Calculated properties

hybrid DFT (HSE06) predicts that NaLi2H3 (P-3m1) (-1% uniaxial strain along [11-20]) has a calculated minimum direct energy gap of 4.871 eV.
DFT (LDA) gives L12 ScIn3 a B0 of 75 GPa.